Calculated properties

When monoclinic YAgAl (space group C2/m, No. 12) is calculated with DFT (r2SCAN), the unscreened plasma energy of free electrons is 3.85 eV, the least unscreened plasma energy over polarisations is 3.14 eV, the lowest plasmon is 12.69 eV, the plasmonic quality −ε1/ε2 at 633 nm is 0.42, the sunlight absorbed by an opaque piece is 41 % and the daylight through a 10 nm film is 37 %.